Calculated properties

Within r²SCAN, the (10-10) surface of BiF3 in P-3c1 (ending in F over BiF, F, F and BiF) is found to have an occupied surface-state energy referenced to the valence band top of 0.12 eV, a depth of empty surface states below the conduction band minimum of 0.39 eV and a directionally averaged tensile surface stress of 0.6 N/m. Within r²SCAN+rVV10, the (10-1) surface of C6H12N2O6P2Zn2 in P21/c (ending in H over half a plane of C, N and OH) is found to have an occupied surface-state energy referenced to the valence band top of 0.62 eV, a depth of empty surface states below the conduction band minimum of 2.49 eV and a directionally averaged tensile surface stress of 0.2 N/m. Within r²SCAN, a TiSn2O6(110) slab in P4_2/mnm (top layer 3 O, then Ti2Sn4O6) is found to have an occupied surface-state energy referenced to the valence band top of 0.40 eV, a depth of empty surface states below the conduction band minimum of 0.25 eV and a directionally averaged tensile surface stress of 0.7 N/m. a hexagonal LaBr3(11-20) slab (top layer Br, then Br) was studied in r²SCAN+rVV10, where its occupied surface-state energy referenced to the valence band top equals 0.13 eV and its directionally averaged tensile surface stress equals 0.6 N/m. a TiGeVO6(110) slab in P4_2nm (top layer 3 O, then Ti2Ge2V2O6) was studied in r²SCAN+U, where its occupied surface-state energy referenced to the valence band top equals 0.75 eV, its depth of empty surface states below the conduction band minimum equals 0.18 eV and its directionally averaged tensile surface stress equals 1.4 N/m. Within r²SCAN+rVV10, the (102) surface of BaAg4Te3 in P4/mmm (ending in Ag over AgTe) is found to have an occupied surface-state energy referenced to the valence band top of 0.13 eV and a directionally averaged tensile surface stress of 0.3 N/m. Within r²SCAN, a SrAl4O7(100) slab in Pmn2_1 (top layer a half layer of SrO, then Al) is found to have an occupied surface-state energy referenced to the valence band top of 1.50 eV, a depth of empty surface states below the conduction band minimum of 0.29 eV and a directionally averaged tensile surface stress of -1.0 N/m. Within r²SCAN+rVV10, an InGeS3(2-1-15) slab in P-31m (top layer 0.5 S (out of InGeS3), then Ge0.5S1.5 (out of InGeS3), InGe0.5S1.5 (out of InGeS3), InGeS2.5 (out of InGeS3) and InGeS3) is found to have an occupied surface-state energy referenced to the valence band top of 0.81 eV and a directionally averaged tensile surface stress of 0.2 N/m. The (100) face of calcio-olivine (Ca2SiO4) (top layer Ca, then 2 O) was studied in r²SCAN, where its occupied surface-state energy referenced to the valence band top equals 0.25 eV, its depth of empty surface states below the conduction band minimum equals 0.91 eV and its directionally averaged tensile surface stress equals -1.2 N/m. The (100) surface of SrBi2Ta2O9 in Aea2 (ending in half a plane of O over SrBi2Ta2O3) was studied in r²SCAN, where its occupied surface-state energy referenced to the valence band top equals 0.20 eV and its directionally averaged tensile surface stress equals 0.0 N/m. a WO3(100) slab in P2_12_12_1 (top layer W, then O) was studied in r²SCAN, where its occupied surface-state energy referenced to the valence band top equals 0.14 eV and its directionally averaged tensile surface stress equals 0.9 N/m. Within r²SCAN, a SrAu2O4(110) slab in I4_1/a (top layer a half layer of Au, then O) is found to have an occupied surface-state energy referenced to the valence band top of 0.74 eV and a directionally averaged tensile surface stress of 1.6 N/m. a LiSbF4(110) slab in P2_13 (top layer SbF, then F) was studied in r²SCAN, where its occupied surface-state energy referenced to the valence band top equals 0.50 eV, its depth of empty surface states below the conduction band minimum equals 0.15 eV and its directionally averaged tensile surface stress equals 0.3 N/m. a SrTi(PO4)2(311) slab in C2/c (top layer a half layer of O, then a half layer of O and O) was studied in r²SCAN, where its occupied surface-state energy referenced to the valence band top equals 0.70 eV and its directionally averaged tensile surface stress equals 1.0 N/m. a CoSi3P3(001) slab in P2_1 (top layer Si, then SiP) was studied in r²SCAN, where its occupied surface-state energy referenced to the valence band top equals 0.76 eV, its depth of empty surface states below the conduction band minimum equals 0.40 eV and its directionally averaged tensile surface stress equals -0.7 N/m. Within r²SCAN, a Ba2Ca(BO3)2(20-1) slab in C2/m (top layer BO, then Ba) is found to have an occupied surface-state energy referenced to the valence band top of 0.31 eV and a directionally averaged tensile surface stress of 1.5 N/m.